First-principles data

Calculations on the etch step (*O)SiF3 + ClF3(g) → *OClF2 + SiF4(g) (ClF3 breaking the last Si-O back bond; once the site has reacted with 2 HF) on a-SiO₂ with 4.1 F atoms/nm² (Si site with initial Si-F bond lengths of 1.56, 1.57 and 1.57 Å and Si-O of 1.60 Å, cleavage of the 1.60 Å bond, 1.45 nm² surface cell) with r2SCAN+rVV10 (remark: this method missed its lab check on barriers; a lower path may exist; one patch of a glass that a learned potential made; one site of one small amorphous model; the surface is metastable, as it has a lower form) yield an activation barrier relative to the adsorbed reactants of 1.11 eV, an E(TS) − E(separated reactants) of 0.64 eV and a reverse barrier height measured from the adsorbed product state of 0.64 eV.